Hf3Cu4Si2 (space group P-62m), Ag substituting for Cu (12-fold site), 1 in 12
functional: DFT (r2SCAN)
unit-cell parameter a: 6.296 Å
length of lattice vector c: 3.966 Å
avg. dopant–NN distance (12 neighbors): 2.802 Å
volume change per atom: 1.453 %